Calculated properties

[DFT (r2SCAN)] VHgTeO6 in C2/c: bulk modulus K = 64 GPa
[r²SCAN+rVV10] Bi3La6SbTe2 in C2/m: bulk modulus K = 56 GPa
[DFT (r2SCAN)] Sc8C3OS4 in R-3m: bulk modulus K = 134 GPa
[r²SCAN+rVV10] ZrRb2SeS2 in Cmcm: bulk modulus K = 26 GPa
[DFT (r2SCAN)] Y3HfFe8 intermetallic in R3m: bulk modulus K = 113 GPa
[DFT (r2SCAN)] Ta2S3 (tantalum sulfide) in P21/m: bulk modulus K = 95 GPa
[r²SCAN+rVV10] Ga2ZnTe3Se in P1: bulk modulus K = 39 GPa
[DFT (r2SCAN)] Er10Mn13C18 (erbium manganese carbide) in I-43m: bulk modulus K = 151 GPa